| Crystal | Space group | System | Theory | Remark | Result |
|---|---|---|---|---|---|
| tetragonal PrOBr | P4/nmm | Se-for-Br substitution (SeBr) | r2SCAN+rVV10 with HSE06 band edges | - | zero phonon line (electron capture at charge 0) 3.68 eV; relaxation energy (electron capture at charge 0) 0.74 eV; mean phonon energy (electron capture at charge 0) 34 meV; lower bound on the Huang Rhys factor (electron capture at charge 0) 21.9; classical barrier to nonradiative capture (electron capture at charge 0) 2.89 eV; emission peak if radiative (electron capture at charge 0) 2.94 eV |
| monoclinic K3Ta2S11 | C2/c | (0 0 1)-oriented surface, terminated by S (out of KS2) over KS (out of KS2) and K | r2SCAN+rVV10 | - | outer atoms move out from slab middle (S) 0.00 Å |
| Nb2PdSe2S4 | C2/m | (20-1) surface, ending in S over Se | r2SCAN+rVV10 | - | surface energy 0.20 J/m² |
| trigonal SrMg2S3 | P-3m1 | N-for-S substitution (NS), Wyckoff position 2d (1/3, 2/3, 0.8) | r2SCAN with HSE06 band edges | - | zero phonon line (electron capture at charge 0) 2.50 eV; relaxation energy (electron capture at charge 0) 1.19 eV; mean phonon energy (electron capture at charge 0) 27 meV; lower bound on the Huang Rhys factor (electron capture at charge 0) 44.7; classical barrier to nonradiative capture (electron capture at charge 0) 0.36 eV; emission peak if radiative (electron capture at charge 0) 1.31 eV |
| NbS3 | P21/c | O on S's site, site 4e at 0.38 0.16 0.59, in the growth that favours it most | r2SCAN+rVV10 with HSE06 band edges | - | formation energy with Fermi level at valence band top (charge +1) 0.91 eV; formation energy with Fermi level at valence band top (charge 0) 1.36 eV; formation energy with Fermi level at valence band top (charge -1) 2.28 eV; formation energy with Fermi level at valence band top (charge -2) 3.50 eV |
| MgMo2O5 | Cmcm | (100) surface, ending in MgMo2O5 over MgMo2O5 | r2SCAN+U | - | surface energy 0.89 J/m² |
| monoclinic Sn4SbSe7 | Cm | - | r2SCAN+rVV10 | - | nearest neighbours (Sn–Se) 2.66 Å; nearest neighbours (Sb–Se) 2.67 Å |
| Gd0.5Er0.5VO4 | I41/amd | random alloy | HSE06 hybrid DFT | 4f levels left out | computed band gap 4.50 eV |